First-principles data

Zr2NbVO8F2 (Cm) by LDA+U (remark: doubtful: it includes the strain energy of another functional's geometry) → formation energy referenced to the C2/m phases of ZrVO4F and ZrNbO4F -4.993 meV/atom